formula & theory & remark & optical relative permittivity ε_opt & zero-frequency dielectric constant \\
\hline
amorphous 66.3HfO2–12.4La2O3–21.3TiO2 (mol%) & r2SCAN+rVV10 & a learned potential made the glass & 4.40 & 21.1 \\
amorphous 84.4HfO2–9.2Lu2O3–6.4Al2O3 (mol%) & r2SCAN+rVV10 & a learned potential made the glass & 4.15 & 17.9 \\
amorphous 47HfO2–20.5Al2O3–32.5SiO2 (mol%) & r2SCAN+rVV10 & a learned potential made the glass & 3.22 & 10.2 \\
amorphous 71.4SiO2–9.9Al2O3–12.1TiO2–6.6ZrO2 (mol%) & r2SCAN+rVV10 & a learned potential made the glass & 2.57 & 5.73 \\
amorphous 49.1Ta2O5–26.3Nb2O5–24.6GeO2 (mol%) & r2SCAN+rVV10 & a learned potential made the glass & 4.25 & 19.8 \\
a-Ge39Si17Se44 & r2SCAN+rVV10 & a learned potential made the glass & 9.57 & 14.2 \\
a-Ge23As20In6S51 & r2SCAN+rVV10 & a learned potential made the glass & 7.17 & 12.1 \\
a-As24S76 & r2SCAN+rVV10 & a learned potential made the glass & 5.68 & 7.19 \\
amorphous 96.9ZrO2-3.1Sc2O3 (mol%) & r2SCAN+rVV10 & a learned potential made the glass & 4.73 & 24.0 \\
a-Si0.7Al0.13Zr0.09Y0.08O0.987N0.605 & r2SCAN+rVV10 & a learned potential made the glass & 3.37 & 9.34 \\
a-As26Ge14S60 & r2SCAN+rVV10 & a learned potential made the glass & 5.41 & 7.96 \\
amorphous 34.3GeO2–14.3Ga2O3–28.6SnO2–22.9WO3 (mol%) & r2SCAN+rVV10 & a learned potential made the glass & 3.36 & 9.94 \\
amorphous 30.7In2O3–39.2SnO2–30.1ZrO2 (mol%) & r2SCAN+rVV10 & a learned potential made the glass & 4.44 & 17.5 \\
amorphous 66.7HfO2–11.1Al2O3–22.2ZrO2 (mol%) & r2SCAN+rVV10 & a learned potential made the glass & 4.31 & 21.5 \\
a-Hf0.8Y0.12Sr0.08O1.697N0.108 & r2SCAN+rVV10 & a learned potential made the glass & 4.31 & 19.7 \\
amorphous 59ZrO2-41SiO2 (mol%) & r2SCAN+rVV10 & a learned potential made the glass & 3.53 & 13.8 \\